First-principles data

PET-OMat-S (machine-learned potential) run on monoclinic hafnium zirconium nitride (Hf2Zr5N7) in No. 12, C2/m ordering, 33% unlike pairs finished: energy measured from that of the C2/m ordering with an unlike-pair fraction of 38% = 3.202 meV/atom